DFT results

NH-covered Si-terminated PtSi(011) (cell axes b < a < c), slab area 1.58 × 10⁻¹⁴ cm² per cell
functional: optB88-vdW//rev-vdW-DF2
remark: not checked against measurements; the surface itself rearranges; lies above a mixture of thinner and denser layers in rev-vdW-DF2
average formation energy per adsorbate at a coverage of 5.1 nm⁻², relative to gas-phase NH3 and H2: 0.20 eV
average formation energy per adsorbate at a coverage of 10.8 nm⁻², relative to gas-phase NH3 and H2: 0.38 eV